Computed values

Crystal & Space group & Case & Method & Remark & Result \\
\hline
orthorhombic CsPbBr3 & Pnma & +1.6% uniaxial strain along [010] & DFT-PBEsol & - & lowest zone-center optical phonon frequency (negative if imaginary) 18.72 1/cm; mean electronic dielectric constant ε∞ 4.082; n_avg (long-wavelength limit, mean over directions) 2.020 \\
rhombohedral Ca₃SeO₆ & R3̄, no. 148 & - & PET-OMat-S+D3(BJ) (machine-learned potential) & - & lowest zone-center optical phonon frequency (negative if imaginary) 129.2 1/cm \\
orthorhombic InGa₃PBi₃ & Amm2, no. 38 & - & PET-MAD-S 1.6 (machine-learned potential) & metallic, and in good metals electrons carry most of the heat; the lattice part leaves out scattering by electrons, so may be too high & lowest zone-center optical phonon frequency (negative if imaginary) 16.59 1/cm; mean κ_lat (T = 300 K) 1.529 W m-1 K-1; lattice thermal conductivity (κxx + κyy + κzz)/3 at room temperature with one isotope per element 1.533 W m-1 K-1 \\
orthorhombic LaLuInF₇ & Amm2, no. 38 & - & SevenNet-0 (machine-learned potential) & - & lowest zone-center optical phonon frequency (negative if imaginary) -52.75 1/cm \\
rhombohedral Sn₂AsI & R3̄m, no. 166 & at the lattice parameters of Pb₂AsI & PET-OMAD-S (machine-learned potential) & - & lowest zone-center optical phonon frequency (negative if imaginary) -28.02 1/cm \\
fluorite-type PtSn₂ & - & ε_biax = +1% in the (111) plane & PET-OMAD-S (machine-learned potential) & - & lowest zone-center optical phonon frequency (negative if imaginary) 123.5 1/cm \\
tetragonal Ru₂TiCN₂ & I4/mmm, no. 139 & - & DFT-PBEsol & - & lowest zone-center optical phonon frequency (negative if imaginary) -173.8 1/cm \\
Pd4Se & P-421c & +1.2% uniaxial strain along [001] & PET-OMAD-S (machine-learned potential) & - & lowest zone-center optical phonon frequency (negative if imaginary) 56.35 1/cm \\
orthorhombic LuHgOS & Cmme, no. 67 & - & DFT-PBEsol & - & lowest zone-center optical phonon frequency (negative if imaginary) -153.8 1/cm \\
tetragonal YNbGe & P4/nmm, no. 129 & - & PET-MAD-S 1.6 (machine-learned potential) & - & lowest zone-center optical phonon frequency (negative if imaginary) 107.0 1/cm \\
tetragonal K₂TeBr₄I₂ & I4/m, no. 87 & - & PET-MAD-S 1.6 (machine-learned potential) & - & lowest zone-center optical phonon frequency (negative if imaginary) 14.93 1/cm \\
Rh2ZnAl & Fm-3m & +2% uniaxial strain along [001], other dimensions held & HISS & - & lowest zone-center optical phonon frequency (negative if imaginary) 202.8 1/cm \\
rhombohedral ordered AlP₀.₅Sb₀.₅ & R3m, no. 160 & at p = 2 GPa & DFT-r2SCAN & - & lowest zone-center optical phonon frequency (negative if imaginary) 44.60 1/cm; mean κ_lat (T = 300 K) 25.47 W m-1 K-1; κL perpendicular to c at room temperature 31.05 W m-1 K-1; lattice thermal conductivity (κxx + κyy + κzz)/3 at room temperature with one isotope per element 25.74 W m-1 K-1 \\
α-arsenic(III) telluride & C2/m, no. 12 & - & rVV10 & - & lowest zone-center optical phonon frequency (negative if imaginary) 38.27 1/cm \\
orthorhombic RhPtAl₂ & Cmmm, no. 65 & - & N12 & - & lowest zone-center optical phonon frequency (negative if imaginary) 70.35 1/cm \\
beta-trisilicon tetranitride & P6₃/m, no. 176 & +3.38% shear, axes [0001] and [112̄0] & PET-OMAD-S (machine-learned potential) & - & lowest zone-center optical phonon frequency (negative if imaginary) 170.8 1/cm \\